Calculated properties

GaBr (No. 12) | r²SCAN+rVV10 shifted to the HSE06 gap | refractive index n_b at 589 nm 2.81 | refractive index at 589 nm approximately along c* 2.16 | refractive index n at 8° from [100] (λ = 589 nm) 2.26
TaV3C2As2 (No. 156) | r²SCAN | dip position in the reflection spectrum 400 nm | minimum reflectance of the dip 41 %
CoTi(SO4)3 (Cc) | r²SCAN+U | unsigned quadrupole coupling constant (QCC) of Ti 4.49 MHz | max. NQR freq. (Ti) 0.954 MHz
FeCo6 (No. 139) | r²SCAN | reflectance at 450 nm 53 % | reflectance at 550 nm 49 % | reflectance at 633 nm 46 % | reflectance at 650 nm 48 %
Ti2AuZn2 (No. 127) | r²SCAN | avg. Bader charge (Ti) 1.34 e | avg. Bader charge (Au) -1.30 e | avg. Bader charge (Zn) -0.69 e
SrFe3Si2 (No. 194) | r²SCAN | mean Sr Bader volume 19.6 Å3 | mean Fe Bader volume 13.8 Å3 | mean Si Bader volume 20.0 Å3
ReIn2H5 (No. 107) | r²SCAN+rVV10 | m_e* (∥ ab) 0.41 m₀ | electron effective mass along c 0.50 m₀
C11H13NO3S (No. 2) | r²SCAN+rVV10 | formation energy -0.2 eV per atom
Rb2NaPaSe4 (P2/m) | r²SCAN+rVV10 | avg. Bader charge (Rb) 0.79 e | avg. Bader charge (Na) 0.86 e | avg. Bader charge (Pa) 2.18 e | avg. Bader charge (Se) -1.15 e
LaRhIrAs2 (No. 129), Mössbauer hyperfine parameters of 193Ir | r²SCAN | Ir isomer shift relative to Ir metal 0.17 mm/s
Co2PtSe4 (No. 227) | r²SCAN | plasma frequency 2.86 eV | root-mean-square Fermi velocity 3.70 ×10⁵ m/s | product of resistivity and mean free path 24.4 ×10⁻¹⁶ Ω m²
C11H18INO6 (P21) | r²SCAN+rVV10 | unsigned quadrupole coupling constant (QCC) of I 1745 MHz | max. NQR freq. (I) 523 MHz